Computed values

zinc-blende GaAs, complex formed by Si replacing Ga and H in an interstitial position, charge +1, spin 1/2, about C3v symmetry, nucleus: As with 4 Ga at 2.43 to 2.46 Å, 3.66 Å from the atom with the most spin, mean of 3 alike / hybrid DFT (HSE06) (remark: this charge is never the stable one; the isotropic part lacks core polarization; in a test radical the isotropic part was over 25% off the all-electron value) / ⁷⁵As isotropic hfcc: 44.0 MHz / ⁷⁵As anisotropic HFCC (A∥ − A_iso)/2: 6.40 MHz